Computed values

crystal  space group  method  result  measured
La5PbSiO12  C2  DFT (PBEsol)  ρ_calc 6.486 g/cm³; mean NN distance 2.126 Å; a-axis length 12.85 Å; unit cell dimension b 6.112 Å; unit-cell parameter c 7.657 Å; lattice angle β of the conventional cell 107.2 degrees  -
B2Al8P2Sb7As  Pm  r2SCAN meta-GGA  ρ_calc 4.124 g/cm³; mean NN distance 2.441 Å; a-axis length 7.106 Å; unit cell dimension b 4.103 Å; unit-cell parameter c 17.10 Å; lattice angle β of the conventional cell 97.93 degrees  -
Mg2NiS3O  Amm2  r2SCAN meta-GGA  ρ_calc 3.260 g/cm³; mean NN distance 2.120 Å; a-axis length 3.423 Å; unit cell dimension b 8.825 Å; unit-cell parameter c 7.402 Å; average nearest-neighbor distance around O (CN = 4) 2.041 Å  -
Ir3Fe2Ni2  Cmcm  DFT (PBEsol)  ρ_calc 15.62 g/cm³; mean NN distance 2.502 Å; a-axis length 3.767 Å; unit cell dimension b 24.15 Å; unit-cell parameter c 3.767 Å; average nearest-neighbor distance around Ni (CN = 12) 2.566 Å  -
CsHgBrCl2  P21/m  r2SCAN meta-GGA  ρ_calc 4.287 g/cm³; mean NN distance 2.687 Å; a-axis length 7.893 Å; unit cell dimension b 6.200 Å; unit-cell parameter c 7.919 Å; lattice angle β of the conventional cell 104.5 degrees  -
Sn3HgMg4S6Te2  I4mm  r2SCAN meta-GGA  ρ_calc 4.659 g/cm³; mean NN distance 2.617 Å; a-axis length 5.537 Å; unit-cell parameter c 25.61 Å; average nearest-neighbor distance around Hg (CN = 4) 2.865 Å; average nearest-neighbor distance around Sn (CN = 4) 2.845 Å  -
Sn7GeS2Se4Te2  I4mm  DFT (PBEsol)  ρ_calc 5.955 g/cm³; mean NN distance 2.786 Å; a-axis length 5.963 Å; unit-cell parameter c 24.14 Å; average nearest-neighbor distance around Sn (CN = 5) 2.955 Å; average nearest-neighbor distance around Ge (CN = 5) 2.903 Å  -
Li3PS3O  Cm  DFT (PBEsol)  ρ_calc 2.036 g/cm³; mean NN distance 1.901 Å; a-axis length 7.836 Å; unit cell dimension b 7.860 Å; unit-cell parameter c 5.794 Å; lattice angle β of the conventional cell 131.4 degrees  -
GaBSi4P2  I-4  HSE06 hybrid DFT  ρ_calc 3.037 g/cm³; mean NN distance 2.146 Å; a-axis length 5.181 Å; unit-cell parameter c 10.38 Å; average nearest-neighbor distance around B (CN = 4) 2.042 Å; average nearest-neighbor distance around Ga (CN = 4) 2.338 Å  -
Ba12Al2Zn intermetallic  I4/m  r2SCAN meta-GGA  ρ_calc 3.751 g/cm³; mean NN distance 3.518 Å; a-axis length 11.04 Å; unit-cell parameter c 12.83 Å; average nearest-neighbor distance around Al (CN = 8) 3.527 Å; average nearest-neighbor distance around Zn (CN = 8) 3.519 Å  -
cesium lithium dysprosium bromide Cs2LiDyBr6  P4/mmm  DFT (PBEsol)  ρ_calc 4.598 g/cm³; mean NN distance 2.962 Å; a-axis length 7.716 Å; unit-cell parameter c 5.549 Å; average nearest-neighbor distance around Cs (CN = 12) 3.880 Å  -
Ta2Nb2Cr3 intermetallic  P3m1  r2SCAN meta-GGA  ρ_calc 10.85 g/cm³; mean NN distance 2.588 Å; a-axis length 4.878 Å; unit-cell parameter c 5.225 Å; average nearest-neighbor distance around Ta (CN = 14) 2.934 Å; average nearest-neighbor distance around Nb (CN = 14) 2.937 Å  -
V6MoWMn8  Fmmm  r2SCAN meta-GGA  ρ_calc 8.806 g/cm³; mean NN distance 2.475 Å; a-axis length 5.785 Å; unit cell dimension b 8.183 Å; unit-cell parameter c 16.33 Å; average nearest-neighbor distance around W (CN = 8) 2.521 Å  -
hafnium zirconium indium nitride Hf3ZrIn4N8  I4mm  r2SCAN meta-GGA  ρ_calc 10.16 g/cm³; mean NN distance 2.274 Å; a-axis length 4.545 Å; unit-cell parameter c 18.96 Å; average nearest-neighbor distance around Hf (CN = 6) 2.301 Å; average nearest-neighbor distance around Zr (CN = 6) 2.318 Å  -
Al2InGaSe2S2  Cm  r2SCAN+D3(BJ)  ρ_calc 3.921 g/cm³; mean NN distance 2.363 Å; a-axis length 10.41 Å; unit cell dimension b 3.754 Å; lattice angle β of the conventional cell 107.7 degrees; average nearest-neighbor distance around In (CN = 4) 2.625 Å  -
titanium oxide TiO2  C2/c  DFT (PBEsol)  ρ_calc 2.350 g/cm³; mean NN distance 1.807 Å; a-axis length 15.76 Å; unit cell dimension b 5.542 Å; unit-cell parameter c 10.07 Å; lattice angle β of the conventional cell 129.7 degrees  TiO2 (rutile, P42/mnm): density 4.2 g/cm³ (specific gravity)
magnesium platinum hydride Mg2PtH4  Fmmm  r2SCAN meta-GGA  ρ_calc 6.611 g/cm³; mean NN distance 1.833 Å; average nearest-neighbor distance around Pt (CN = 2) 1.622 Å  -
LaYMg5Cd intermetallic  P4/mmm  r2SCAN meta-GGA  ρ_calc 3.878 g/cm³; mean NN distance 3.156 Å; a-axis length 5.173 Å; unit-cell parameter c 7.389 Å; average nearest-neighbor distance around Cd (CN = 8) 3.134 Å; average nearest-neighbor distance around Mg (CN = 8) 3.188 Å  -
Sc2C3N6  C2/m  r2SCAN meta-GGA  ρ_calc 2.885 g/cm³; mean NN distance 1.398 Å; a-axis length 13.64 Å; unit cell dimension b 3.512 Å; unit-cell parameter c 5.072 Å; lattice angle β of the conventional cell 95.80 degrees  -
cobalt zinc cadmium silicide Co6ZnCd2Si3  Cmmm  r2SCAN meta-GGA  ρ_calc 8.488 g/cm³; mean NN distance 2.403 Å; a-axis length 3.840 Å; unit cell dimension b 11.52 Å; unit-cell parameter c 6.438 Å; average nearest-neighbor distance around Zn (CN = 14) 2.770 Å  -
Mg4CoIr3Sn4 intermetallic  I-42m  DFT (PBEsol)  ρ_calc 8.838 g/cm³; mean NN distance 2.682 Å; a-axis length 5.982 Å; unit-cell parameter c 12.68 Å; average nearest-neighbor distance around Co (CN = 12) 2.796 Å; average nearest-neighbor distance around Ir (CN = 12) 2.812 Å  -
Cs2K2Na4TeSe3  Pm  HSE06 hybrid DFT  ρ_calc 3.316 g/cm³; mean NN distance 3.162 Å; a-axis length 9.549 Å; unit cell dimension b 4.947 Å; unit-cell parameter c 9.561 Å; lattice angle β of the conventional cell 117.4 degrees  -
indium aluminum gallium phosphide In2Al3GaP6  Cm  r2SCAN meta-GGA  ρ_calc 3.501 g/cm³; mean NN distance 2.323 Å; a-axis length 13.46 Å; unit cell dimension b 3.939 Å; unit-cell parameter c 11.31 Å; lattice angle β of the conventional cell 116.4 degrees  -
SnPbSeTe  I-4m2  r2SCAN meta-GGA  ρ_calc 7.103 g/cm³; mean NN distance 3.052 Å; a-axis length 6.303 Å; unit-cell parameter c 12.53 Å; average nearest-neighbor distance around Pb (CN = 6) 3.147 Å; average nearest-neighbor distance around Sn (CN = 6) 3.147 Å  -
Cs2NaLiGe2F12  C2  r2SCAN meta-GGA  ρ_calc 3.495 g/cm³; mean NN distance 1.974 Å; a-axis length 13.76 Å; unit cell dimension b 9.384 Å; unit-cell parameter c 5.322 Å; lattice angle β of the conventional cell 112.3 degrees  -
Fe8Co2Pd4CuNi  I4/mmm  DFT (PBEsol)  ρ_calc 9.553 g/cm³; mean NN distance 2.539 Å; a-axis length 7.271 Å; unit-cell parameter c 7.315 Å; average nearest-neighbor distance around Ni (CN = 12) 2.589 Å; average nearest-neighbor distance around Cu (CN = 12) 2.598 Å  -
hafnium titanium telluride Hf2TiTe9  P-1  rVV10  ρ_calc 7.243 g/cm³; mean NN distance 2.908 Å; a-axis length 7.175 Å; unit cell dimension b 9.842 Å; unit-cell parameter c 10.92 Å; average nearest-neighbor distance around Hf (CN = 8) 3.033 Å  -
Nb12Cu3Pb intermetallic  Fm-3  r2SCAN meta-GGA  ρ_calc 9.088 g/cm³; mean NN distance 2.629 Å; a-axis length 10.34 Å; average nearest-neighbor distance around Cu (CN = 12) 2.860 Å; average nearest-neighbor distance around Pb (CN = 12) 2.985 Å  -
Fe2Ru3Co4Ni intermetallic  Pm  DFT (PBEsol)  ρ_calc 10.34 g/cm³; mean NN distance 2.408 Å; a-axis length 6.514 Å; unit cell dimension b 2.630 Å; unit-cell parameter c 6.653 Å; lattice angle β of the conventional cell 92.25 degrees  -
zirconium tantalum nickel silicide ZrTaNi4Si4  Cmmm  r2SCAN meta-GGA  ρ_calc 7.864 g/cm³; mean NN distance 2.356 Å; a-axis length 5.167 Å; unit cell dimension b 9.800 Å; unit-cell parameter c 5.165 Å; average nearest-neighbor distance around Ta (CN = 16) 2.940 Å  -
CdPbS2  P4/mmm  r2SCAN+rVV10  ρ_calc 6.859 g/cm³; mean NN distance 2.851 Å; average nearest-neighbor distance around Pb (CN = 6) 2.853 Å; average nearest-neighbor distance around Cd (CN = 6) 2.853 Å  -
Rb2NbVO2I8  P-1  r2SCAN+D3(BJ)  ρ_calc 4.900 g/cm³; mean NN distance 2.639 Å; a-axis length 7.517 Å; unit cell dimension b 7.662 Å; unit-cell parameter c 9.447 Å; average nearest-neighbor distance around V (CN = 2) 1.838 Å  -